Computed values

B2GP-PLYP-D3(BJ)//ωB97X-D3(BJ) run on gas-phase dissociative electron attachment e⁻ + GeCl(NMe2) → Ge(NMe2)⁻ + Cl (remark: not checked against measurements; a ground state's spin is unsure) finished: E_th (thermochemical, 0 K) = 3.92 eV
r²SCAN+rVV10 run on shorted FeCAP made of (111)-oriented Pca21 Hf0.5Zr0.5O2 and Ru(0001) electrodes, 6 cation planes thick, ordered alloy, hcp Ru strained to fit the film, abrupt single-domain model, polarization counted from cubic fluorite, with 1/2 O added and 1/2 H added for each outermost cation at its top interface, polarized away from the top interface, at the interface that the polarization points away from (remark: not checked against measurements) finished: areal density of O-H bonds = 2.2 per nm², shortest length of O-H bonds = 0.99 Å, mean length of O-H bonds = 0.99 Å
rev-vdW-DF2 run on fcc Cu(111) / one sheet of 2H-MoS2 / fcc Cu(111) junction, listed from the bottom up, matched at 19:12:19 surface cells, strained by up to 0.1%, each crystal's close-packed rows turned from the last one's by 7° then 7°, the two leads twinned, taking the sheet's zigzag rows (remark: the same calculation in r2SCAN missed its lab check; an idealized interface) finished: work of adhesion (between the 2H-MoS2 and the upper Cu) = 0.84 J/m²
RPBE//rev-vdW-DF2 run on bond scission of adsorbed CH2CH that gives CH2C* and H* on iridium (111) (remark: not checked against measurements) finished: reaction energy E_rxn, non-interacting separate adsorbates = -0.42 eV
HSE run on diamond cubic Si [Fd-3m], B on Si's site next to interstitial Fe, charge +1, spin 2, about Cs symmetry, nucleus: Si with 1 B at 2.14 Å, 3 Si at 2.37 to 2.45 Å and 1 Fe at 2.64 Å, 2.64 Å from the atom with the most spin (remark: the isotropic part lacks core polarization) finished: ²⁹Si HFC A_xx (principal value of smallest magnitude) = -3.99 MHz, median-magnitude eigenvalue of A(²⁹Si) = -4.44 MHz, ²⁹Si principal hyperfine coupling constant of largest magnitude = -6.63 MHz
scalar-relativistic LDA run on isolated system of one neutral krypton atom and one neutral cesium atom, lowest-energy state found, with respect to the isolated atoms (remark: not checked against measurements) finished: interaction energy at a separation of 1.3 Å = 90.61 eV, interaction energy at a separation of 1.4 Å = 65.50 eV, interaction energy at a separation of 1.5 Å = 47.83 eV, interaction energy at a separation of 1.6 Å = 34.99 eV, interaction energy at a separation of 1.8 Å = 18.87 eV, interaction energy at a separation of 2 Å = 10.11 eV
PBE0-D3(BJ) run on gas-phase reaction TiCl2(NMe2)2 → TiCl2(NMe2) + NMe2 (remark: not checked against measurements) finished: bond strength as the dissociation enthalpy at T = 298 K = 296.0 kJ/mol, entropy change of the reaction at 298 K and 1 bar = 185 J/(mol K)
r²SCAN+rVV10 run on polar orthorhombic (Pca21) ZrO2 with Be on 3.12% of the cation sites and compensating vacancies on 1.56% of the O sites, (111) film at 0% biaxial strain, one quasi-random Zr31BeO63 cell finished: Bader charge of Be (average) = 1.76 e, Bader charge of Zr (average) = 2.69 e, Bader charge of O (average) = -1.35 e
scalar-relativistic r²SCAN run on an isolated pair of neutral Mg and Rb atoms, lowest electronic state found, positive if the Rb end is positive finished: dipole moment μ at an interatomic distance of 3 Å = 1.36 D, dipole moment μ at an interatomic distance of 3.25 Å = 1.90 D, dipole moment μ at an interatomic distance of 3.5 Å = 2.27 D
rev-vdW-DF2 run on Si2H6 adsorbed on Si/Ti-terminated C54-TiSi2(131) (axes a < b < c) finished: change in zero-point vibrational energy (ZPVE) upon adsorption = -0.02 eV, adsorbate net charge from Bader charge analysis = -0.68 e, adsorption-induced work function change at a coverage of one adsorbate per 1.11 nm² = 0.18 eV, harmonic ν_max of the adsorbate = 2136 cm^-1
RPBE run on single palladium atom on the (0001) face of cobalt finished: d(ad–Co), shortest, most stable site = 2.49 Å, perpendicular height over the clean surface's highest atom, in the most favorable site = 2.00 Å, Bader charge in the ground-state adsorption site = -0.24 e, abs(m_s) of the adatom from Hirshfeld partitioning, lowest-energy adsorption site = 0.32 μB, E_hcp − E_fcc = -0.085 eV
optB88-vdW//r²SCAN+rVV10 run on amorphous Al2O3 with 7.2 OH/nm², inhibitor layer of 1,3-dimethylimidazol-2-ylidene (bound by IMe → IMe*), 1.11 nm² of surface per supercell (remark: r2SCAN+rVV10 missed its lab check on layers' densities and losses; one more molecule would fit; one patch of a glass that a learned potential made; the slab has a lower form) finished: saturation packing density, limited by available sites or by a loss of over 0.5 eV in energy gain relative to the first molecule = 0.9 molecules per nm²
r²SCAN on HSE06 geometries run on 4H-SiC, complex of B substituting for C and a F interstitial defect (B_C–F_i), 4H polytype, charge +1, spin 1/2, on the quasi-cubic site of C, about Cs symmetry, nucleus: F with 1 B at 1.43 Å and 1 Si at 1.68 Å, part of the defect, 1.43 Å from the atom with the most spin finished: net unpaired spin inside the atomic Voronoi polyhedron = 0.048 electrons
B3LYP-D4/C-PCM run on breaking of the In-N bond in a cluster model of InN, In(OH)2(H2O)-NHIn(OH)2(H2O), on reaction with F⁻ in the aqueous phase, with 3 extra explicit water molecules and 1 M etchant, route where the new group first attaches to the metal (remark: this method missed its lab check; the metal has fewer neighbors than in many solids, so may react far more easily than its film; the metal may hold too few waters; ωB97M-V's barriers on metals are below measured ones; forms with a further bridge, which can be much lower, were left out) finished: Gibbs free energy rise ΔG (25 °C, between the two barrier-defining points of ωB97M-V) = 68.5 kJ/mol
RPBE on r²SCAN geometries run on cubic ZrN [Fm-3m, no. 225], Co substituting for N (CoN), element-rich limits at μ_i = μ_i(pure element) or where a vacancy formation energy reaches zero, other compounds neglected (remark: not checked against measurements) finished: E_sol(Co), Zr-rich, μ_Co = E_bulk(Co) = 1.85 eV, E_sol(Co), N-rich, μ_Co = E_bulk(Co) = 3.82 eV
r²SCAN+rVV10 run on wurtzite Zn0.67Mg0.33O:Sn with 4.17% cation-site substitution and 4.17% of cation sites vacant for charge compensation, σ = 0, single SQS configuration, Zn28Mg16Sn2O48 finished: Bader charge of Zn (average) = 1.28 e, Bader charge of Mg (average) = 1.74 e, Bader charge of Sn (average) = 2.44 e, Bader charge of O (average) = -1.43 e
r²SCAN+rVV10 run on amorphous WO3, OH coverage 4.1 nm⁻² (native WOx model), reaction O-H* + MoCp2H2 → O-MoH2(C5H5)* + CpH (MoCp2H2 = bis(cyclopentadienyl)dihydridomolybdenum), 1.46 nm² of surface per supercell (remark: this method missed its lab check on barriers; one patch of a glass that a learned potential made) finished: energy barrier with respect to the adsorbed state = 0.96 eV, energy of the transition state with respect to the separated reactants = -0.39 eV
CCSD(T)//ωB97X-D3(BJ) run on loss of F⁻ from AlHF on gas-phase electron attachment to leave neutral AlH (remark: not checked against measurements) finished: E_th (thermochemical, 0 K) = 1.93 eV
r²SCAN run on interstitial O in amorphous Ga2O3, at a site where it rests at charge 0 as a peroxide ion, with O bonded to Ga at 2.14 Å, Ga at 2.16 Å, and O bonded to Ga at 1.84 Å, Fermi level at the conduction band minimum, against ½O2 (remark: a learned potential made the glass; not checked against measurements, and a related check on crystals missed; one site in one model) finished: charged-state formation energy (q = 0) = 0.37 eV, charged-state formation energy (q = -2) = -2.56 eV
rev-vdW-DF2 run on isolated germanium adatom on an unsupported 2H-WS2 monolayer (remark: not checked against measurements) finished: binding energy of the free neutral atom to the sheet (positive if bound) = 1.17 eV
HISS run on interstitial H in amorphous In-Zn-O with an In/Zn atomic ratio of 1/1, 162-atom supercell, sample 5 (remark: a learned potential made the glass; the activation energy is too high, to judge by measurements) finished: activation energy for long-range migration out of the deepest trap site, charge +1 = 1.33 eV
r²SCAN on HSE06 geometries run on bixbyite In2O3 [Ia-3, no. 206], complex of Mg substituting for In and a vacant In site (MgIn–VIn), charge 0, spin 1, on the In site with 6 O at a mean 2.18 Å and the In site with 6 O at a mean 2.19 Å, about C1 symmetry, nucleus: Mg with 5 O at 2.00 to 2.16 Å, part of the defect, 2.84 Å from the atom with the most spin finished: e²qQ/h for ²⁵Mg = 8.60 MHz, net unpaired spin inside the atomic Voronoi polyhedron = 0.002 electrons
harmonic transition-state theory on optB88-vdW//rev-vdW-DF2 run on decomposition of surface-bound SiCl2SiCl3 to surface-bound SiCl3 and SiCl2 on silicon-terminated NbSi2(10-12) (remark: the same calculation in rev-vdW-DF2 missed its lab check on barriers; the saddle has no imaginary mode on a rigid slab) finished: base-10 logarithm of the forward reaction rate constant in s⁻¹ at 200 °C = 6.8, base-10 logarithm of the forward reaction rate constant in s⁻¹ at 300 °C = 7.8, base-10 logarithm of the forward reaction rate constant in s⁻¹ at 400 °C = 8.5, log10 of the reverse reaction rate per site in s⁻¹ at unit coverages and 300 °C = 4.8
RPBE//rev-vdW-DF2 run on NHNH adsorbed on F-precovered Rh(111) with 11.9 F atoms per nm², slab area 1.01 × 10⁻¹⁴ cm² per cell (remark: the same calculation in rev-vdW-DF2 missed its lab check on clean surfaces) finished: adsorption energy (negative values indicate binding) = -1.50 eV, ΔE_ads relative to the clean surface (positive = weaker adsorption) = -0.42 eV
rev-vdW-DF2 run on bond scission of adsorbed WOBr that gives WBr* and O* on tungsten (110) (remark: this method missed its lab check; further bonds break past the saddle) finished: activation barrier relative to the adsorbed reactant = 1.04 eV
r²SCAN run on a-InGaZnO (In:Ga:Zn = 2:2:1), O atom (bonded to 3 In; to 4 In without the defect; 3.84 Å from the defect) at interstitial H (charge +1; as a hydroxyl; nearest metals Ga at 2.4 Å, Zn at 2.5 Å, Ga at 2.5 Å, Ga at 2.8 Å and In at 2.9 Å) (remark: such values missed their lab check; a learned potential made the glass; includes a lasting rearrangement of the glass) finished: nuclear quadrupole coupling constant C_Q of ¹⁷O = 4.50 MHz, asymmetry η_Q of the quadrupole coupling tensor = 0.11
r²SCAN+rVV10 run on amorphous Si3N4 with 4.3 NH2 and 4.3 NH per nm², reaction [C6H4N3]* + Ru(EtCp)2 → EtCp* + [C6H4N3]Ru(EtCp) (Ru(EtCp)2 = bis(ethylcyclopentadienyl)ruthenium) at a full inhibitor layer of benzotriazole (bound by benzotriazole + NH2* → C6H4N3* + NH3; 3.4 per nm²), 1.16 nm² cell (remark: not checked against measurements; from a constrained structure, not a true saddle; its edge-sharing tetrahedra may be unusually reactive; one patch of a glass that a learned potential made; the slab has a lower form) finished: energy of the transition state with respect to the separated reactants = 7.97 eV, energy barrier with respect to the adsorbed state = 8.67 eV
r²SCAN+rVV10//rev-vdW-DF2 run on loss of a C atom from COH* to the Al/Ni-terminated NiAl(110) surface, leaving OH* + C* (remark: the same calculation in rev-vdW-DF2 missed its lab check) finished: activation barrier relative to the adsorbed reactant = 0.30 eV
DD-RSH-CAM run on monoclinic YAl3N4 [Cm, no. 8], Cr substituting for Y (CrY), ordered alloy finished: d_NN(Cr–N) at q = +2 = 1.75 Å, distance of the Cr atom from the lattice site, charge +2 = 0.03 Å, d_NN(Cr–N) at q = +1 = 1.81 Å, distance of the Cr atom from the lattice site, charge +1 = 0.02 Å, d_NN(Cr–N) at q = 0 = 1.93 Å, distance of the Cr atom from the lattice site, charge 0 = 0.02 Å
r²SCAN+SOC run on Lu3BC3 [Cmcm], r2SCAN structure, axes a < b < c finished: ballistic conductance per unit area across the (111) plane = 0.139 ×10¹⁵ S/m²
r²SCAN+rVV10 run on one Pt atom on free-standing graphene with a single C vacancy, at 2% biaxial tension (remark: not checked against measurements; leaving the opening costs more) finished: through-sheet diffusion barrier from where the atom lands = 2.27 eV
HSE06 on r²SCAN geometries run on In-Zn-O in the amorphous phase (In:Zn at. ratio 1:3), In atom (bonded to 6 O; 3.64 Å from the defect) at an O vacancy (charge 0; the missing O was bonded to 4 Zn; nearest metals Zn at 1.5 Å, Zn at 1.9 Å, Zn at 2.2 Å, Zn at 2.3 Å and Zn at 3.3 Å) (remark: such values missed their lab check, which had only other elements; a learned potential made the glass; includes a lasting rearrangement of the glass) finished: ¹¹⁵In NMR quadrupolar coupling parameter C_Q = -134 MHz